Calculated properties

Task: estimate the r²SCAN+rVV10 result for the (11-20) surface of La2O3 in P63mc.
Answer: surface energy 1.1 J m⁻²

Task: estimate the r²SCAN+rVV10 result for La1 Se6 Ta3 in P63/mcm.
Answer: formation energy -1.2 eV atom⁻¹

Task: estimate the the study of a defect (r²SCAN, against HSE06's band edges) result for a hydrogen interstitial in Au1 S2 Sc1 in R-3m.
Answer: ΔHf of the defect at EF = E_VBM + Eg/2 in its most favorable growth limit 1.76 eV

Q: What does HSE06 give for F11 Pb3 Ta1 in Fmmm?
A: The theoretical E_gap is 5.5 eV.

Q: What does r2SCAN give for C1 Hf3 N1 Tl2 in P21/m?
A: The formation energy is -0.9 eV atom⁻¹.

Task: estimate the r2SCAN result for an Al8 Fe3(201) slab in C2/c.
Answer: E_vac − EF 4.4 eV

Q: What does r2SCAN give for Ni3 Si1 in P63/mmc?
A: The mean atomic volume is 10 A^3/atom.

Q: What does HSE06 give for Ag1 In1 Se4 Zn2 in I-42m?
A: The theoretical minimum direct band gap is 1.49 eV, the theoretical Eg (with SOC) is 1.37 eV, the calculated density is 5.43 g/cc and the formation energy ΔEcp relative to the most competing phases is 15 meV per atom.